Computed values

r²SCAN predicts that Ta5Ga6 (Cmmm) (at 5 GPa) has a d_max from Ga to its first coordination shell of 2.890 Å and a volumetric strain of -2.782 %. HSE06 gives ordered Ga0.25Al0.75P0.5As0.5 (Amm2) (-1.6% equibiaxial strain in (010)) a d_max from Ga to its first coordination shell of 2.436 Å and a strain perpendicular to the (010) plane of 1.002 %. HSE06 gives ordered Sc0.5In0.25Ga0.25N (Ima2) a d_max from Ga to its first coordination shell of 2.026 Å. HSE06 gives In3Ga3NP4As (P1) (-1.5% biaxial strain in the (010) plane) a d_max from Ga to its first coordination shell of 2.389 Å and a strain perpendicular to the (010) plane of 1.151 %. r²SCAN predicts that ordered Ga0.8Al0.2P0.4As0.6 (Imm2) has a d_max from Ga to its first coordination shell of 2.442 Å. HSE06 gives ordered In0.125Ga0.375Al0.5As (C2) (at p = 4.5 GPa) a d_max from Ga to its first coordination shell of 2.438 Å and a volumetric strain of -5.297 %. r²SCAN predicts that LiAgCu4Ga2S8 (Amm2) (-2% equibiaxial strain in (010)) has a d_max from Ga to its first coordination shell of 2.294 Å and a strain perpendicular to the (010) plane of 2.095 %. HSE06+D3 predicts that ordered In0.25Ga0.75Te0.5Se0.5 (Cm) (uniaxially strained by -2% along [010]) has a d_max from Ga to its first coordination shell of 2.620 Å and an average lateral strain of 0.324 %. HSE06+D3 predicts that ordered Al0.25Ga0.75Te0.75Se0.25 (Cm) (+1% equibiaxial strain in (001)) has a d_max from Ga to its first coordination shell of 2.657 Å and a strain perpendicular to the (001) plane of -0.687 %. HSE06+D3 gives AlGaS2Se (Cmc21) (-1.6% biaxial strain in the (010) plane) a d_max from Ga to its first coordination shell of 2.352 Å and a strain perpendicular to the (010) plane of 1.485 %. r²SCAN predicts that InGaB2As4 (Cm) (at 5 GPa) has a d_max from Ga to its first coordination shell of 2.469 Å and a volumetric strain of -4.843 %. r²SCAN predicts that AgGaO2 (Pna21) (-0.5% biaxial strain in the (100) plane) has a d_max from Ga to its first coordination shell of 1.853 Å and a strain perpendicular to the (100) plane of 0.955 %. HSE06 predicts that Ga2TaSbO8 (Cmmm) (at p = 9 GPa) has a d_max from Ga to its first coordination shell of 1.972 Å and a volumetric strain of -3.826 %. r²SCAN predicts that ordered CuGa0.5Al0.5Se2 (Aem2) (+1.2% equibiaxial strain in (001)) has a d_max from Ga to its first coordination shell of 2.508 Å and a strain perpendicular to the (001) plane of -1.451 %. HSE06 predicts that ordered K2LiAl0.5Ga0.5P2 (I222) has a d_max from Ga to its first coordination shell of 2.438 Å. r²SCAN gives Zr3GaN (Cmcm) (uniaxially strained by +1% along [001]) a d_max from Ga to its first coordination shell of 2.982 Å and an average lateral strain of -0.256 %. HSE06 predicts that MgGa2SnN4 (Pmm2) (uniaxially strained by -1.2% along [010]) has a d_max from Ga to its first coordination shell of 2.054 Å and an average lateral strain of 0.311 %. HSE06+D3 predicts that ordered SbGaS0.5Se2.5 (Cm) (uniaxially strained by +1.5% along [001]) has a d_max from Ga to its first coordination shell of 2.631 Å and an average lateral strain of -0.265 %. HSE06+D3 gives ordered Al0.5Ga0.5Te (Cm) (-1.5% equibiaxial strain in (001)) a d_max from Ga to its first coordination shell of 2.681 Å and a strain perpendicular to the (001) plane of 0.764 %. r²SCAN gives silver gallium telluride (Amm2) a d_max from Ga to its first coordination shell of 2.885 Å. r²SCAN gives SnGa4S7 (Pc) (+1% equibiaxial strain in (001)) a d_max from Ga to its first coordination shell of 2.351 Å and a strain perpendicular to the (001) plane of -0.378 %. r²SCAN predicts that Ga6AsP5 (C222) (uniaxially strained by +0.8% along [010]) has a d_max from Ga to its first coordination shell of 2.429 Å and an average lateral strain of -0.240 %. HSE06 gives InGa3Al2As2Sb4 (P1) a d_max from Ga to its first coordination shell of 2.682 Å. r²SCAN predicts that SrLaGa8 (C2/m) (+1% equibiaxial strain in (001)) has a d_max from Ga to its first coordination shell of 2.635 Å. PBEsol gives ordered Ga0.5Al0.5P0.5As0.5 (Pmm2) (+1.5% equibiaxial strain in (100)) a d_max from Ga to its first coordination shell of 2.462 Å and a strain perpendicular to the (100) plane of -0.830 %. r²SCAN gives ordered In0.25Ga0.5Al0.25As (Pm) (uniaxially strained by -1.5% along [100]) a d_max from Ga to its first coordination shell of 2.502 Å. HSE06 gives ordered In0.4Ga0.6P0.8As0.2 (Cm) (at p = 4 GPa) a d_max from Ga to its first coordination shell of 2.412 Å and a volumetric strain of -4.617 %. r²SCAN gives Ni3AgCuGa3 (Pmm2) (+0.75% equibiaxial strain in (100)) a d_max from Ga to its first coordination shell of 2.860 Å and a strain perpendicular to the (100) plane of -0.786 %. r²SCAN predicts that Y3GaSe4S2 (P1) (+3.6% biaxial strain in the (001) plane) has a d_max from Ga to its first coordination shell of 2.440 Å and a strain perpendicular to the (001) plane of -3.018 %. r²SCAN gives InGaTe2 (I222) (at 0.5 GPa) a d_max from Ga to its first coordination shell of 3.627 Å and a volumetric strain of -1.983 %. r²SCAN gives CdGa3 (Cmmm) (uniaxially strained by -2% along [010]) a d_max from Ga to its first coordination shell of 3.216 Å and an average lateral strain of 0.814 %. r²SCAN gives Au2GaSn2 (Cmc21) (uniaxially strained by -1.2% along [010]) a d_max from Ga to its first coordination shell of 2.763 Å and an average lateral strain of 0.469 %.